Calculated properties

* tetragonal Al5Co2Ta (I4/mmm, #139): RPA@r2SCAN ΔE_f -0.41 eV atom⁻¹
* SrCaMgPAs (Cmc21): HSE06 hybrid DFT calculated direct gap E_g,dir 2.049 eV